At the PBEsol level, La4Co3Zn intermetallic (Pmm2) shows a mass per unit volume of 7.473 g/cm^3, an avg. NN distance rNN of 2.506 Å, a unit-cell edge length a of 4.346 Å, a cell length b of 4.552 Å, a c of 8.960 Å and a mean distance between the cobalt site and the 9 closest atoms of 2.910 Å. At the r2SCAN level, the lanthanum lutetium iridium sulfide LaLu5IrS2 (Amm2) shows a mass per unit volume of 10.11 g/cm^3, an avg. NN distance rNN of 2.787 Å, a unit-cell edge length a of 3.946 Å, a cell length b of 14.66 Å, a c of 7.215 Å and a mean distance between the sulfur site and the 9 closest atoms of 3.089 Å. According to r2SCAN+D3(BJ), Zr2HfS4Se2 (Cm) has a mass per unit volume of 5.072 g/cm^3, an avg. NN distance rNN of 2.573 Å, a unit-cell edge length a of 19.18 Å, a cell length b of 3.693 Å, a c of 5.981 Å and a conventional unit cell angle β of 90.13 °. According to r2SCAN+D3(BJ), the strontium lithium phosphide SrLi4P2 (Cmmm) has a mass per unit volume of 2.272 g/cm^3, an avg. NN distance rNN of 2.550 Å, a unit-cell edge length a of 4.173 Å, a c of 4.178 Å and a mean distance between the strontium site and the 16 closest atoms of 3.230 Å.